DFT results

ordered NiGe0.5Si0.5 (Pmc2_1, orthorhombic), +1.2% (001) biaxial strain | PBEsol | maximum distance from Ge to its first-shell neighbors: 2.423 Å | strain perpendicular to the (001) plane: -1.024 %
O4SrW (I4_1/amd, tetragonal) | PBE | density: 5.327 g/cm3 | mean nearest-neighbor separation: 1.918 Å | a-axis length: 7.771 Å | c-axis length: 6.926 Å | average distance from the Sr site to its 8 nearest neighbors: 2.652 Å [experiment: O4SrW (tetragonal, I41/a): density = 6.372 g/cm³ (X-ray)]